α-aluminium oxide, Mg–Mg defect pair (Mg_Al–Mg_Al), energetically preferred configuration in each charge state / hybrid DFT (HSE06) (remark: the spin is unsure; the supercell may bias an open shell's anisotropy; it may have changed its form; not checked against measurements) / E_form(ε_biax = -2%) − E_form(ε_biax = 0), (001) plane, q = +1, EF = EV 516 meV / E_form(ε_biax = +2%) − E_form(ε_biax = 0), (001) plane, q = +1, EF = EV -535 meV
polar orthorhombic hafnium dioxide (Pca2_1), Si–Ta defect pair (Si_Hf–Ta_Hf), energetically preferred configuration in each charge state / hybrid DFT (HSE06) (remark: it may have changed its form; not checked against measurements) / E_form(ε_biax = -2%) − E_form(ε_biax = 0), (001) plane, q = +1, EF = EV -227 meV